compound	space group	method	result
monoclinic Li3Ni2OsO6	C2/m, No. 12	r2SCAN+U	nearest neighbours (Os–O) 1.97 Å; nearest neighbours (Ni–O) 2.07 Å; nearest neighbours (Li–O) 2.11 Å
SrZnAsCl	R-3m	r2SCAN+rVV10	nearest neighbours (Zn–As) 2.56 Å; nearest neighbours (Sr–Cl) 2.86 Å
C12H9ClN4OS	P-1	r2SCAN+rVV10	nearest neighbours (C–Cl) 1.74 Å
trigonal HgVAsO6	P312, No. 149	r2SCAN	nearest neighbours (As–O) 1.83 Å; nearest neighbours (V–O) 1.87 Å; nearest neighbours (Hg–O) 2.37 Å
orthorhombic Ti13In3	Amm2, No. 38	r2SCAN	nearest neighbours (Ti–Ti) 2.72 Å; nearest neighbours (Ti–In) 2.89 Å
monoclinic Mg16PtZn12	Cm, No. 8	r2SCAN	nearest neighbours (Zn–Zn) 2.54 Å; nearest neighbours (Mg–Pt) 2.70 Å; nearest neighbours (Mg–Zn) 2.74 Å; nearest neighbours (Mg–Mg) 2.91 Å
orthorhombic V12MoSn3	Pmmm, No. 47	r2SCAN	nearest neighbours (V–V) 2.31 Å; nearest neighbours (V–Mo) 2.64 Å; nearest neighbours (V–Sn) 2.74 Å
LaCu2Si2	I4/mmm	r2SCAN	nearest neighbours (Cu–Si) 2.42 Å; nearest neighbours (La–Si) 3.18 Å